First-principles data

At the the learned potential PET-MAD, at its own relaxed structure and not DFT's level, monoclinic KNaZrTe3 in P21/m, #11 shows a MLIP-relaxed volume of 37.17 Å³ per atom, a MLIP formation energy (MLIP-relaxed structures) of -1.155 eV per atom and an energy relative to competing phases from a machine-learning potential at its own optimized geometries of 45 meV per atom.

At the the learned potential PET-MAD, at its own relaxed structure and not DFT's level, SrSnBi in Cmcm shows a MLIP-relaxed volume of 34.10 Å³ per atom, a MLIP formation energy (MLIP-relaxed structures) of -0.594 eV per atom and an energy relative to competing phases from a machine-learning potential at its own optimized geometries of 98 meV per atom.

According to the learned potential PET-OMATPES, at its own relaxed structure and not DFT's, V3OsSi5 in C2 has a MLIP-relaxed volume of 12.84 Å³ per atom, a MLIP formation energy (MLIP-relaxed structures) of -0.281 eV per atom and an energy relative to competing phases from a machine-learning potential at its own optimized geometries of 239 meV per atom.

According to the learned potential PET-MAD, at its own relaxed structure and not DFT's, tetragonal ThIrAu in I4/mmm, #139 has a MLIP-relaxed volume of 21.26 Å³ per atom, a MLIP formation energy (MLIP-relaxed structures) of -0.820 eV per atom and an energy relative to competing phases from a machine-learning potential at its own optimized geometries of 45 meV per atom.

According to the learned potential PET-MAD, at its own relaxed structure and not DFT's, cubic NaPtSb in F-43m, #216 has a MLIP-relaxed volume of 22.03 Å³ per atom, a MLIP formation energy (MLIP-relaxed structures) of -0.369 eV per atom and an energy relative to competing phases from a machine-learning potential at its own optimized geometries of 208 meV per atom.

According to the learned potential PET-MAD, at its own relaxed structure and not DFT's, orthorhombic SrPdAsP in Amm2, #38 has a MLIP-relaxed volume of 22.89 Å³ per atom, a MLIP formation energy (MLIP-relaxed structures) of -0.921 eV per atom and an energy relative to competing phases from a machine-learning potential at its own optimized geometries of 17 meV per atom.

At the the learned potential PET-MAD, at its own relaxed structure and not DFT's level, Na2Pd2Sb in R-3m shows a MLIP-relaxed volume of 19.75 Å³ per atom, a MLIP formation energy (MLIP-relaxed structures) of -0.392 eV per atom and an energy relative to competing phases from a machine-learning potential at its own optimized geometries of 109 meV per atom.

According to the learned potential PET-MAD, at its own relaxed structure and not DFT's, tetragonal LiB3 in I-4m2, #119 has a MLIP-relaxed volume of 7.73 Å³ per atom, a MLIP formation energy (MLIP-relaxed structures) of -0.206 eV per atom and an energy relative to competing phases from a machine-learning potential at its own optimized geometries of 59 meV per atom.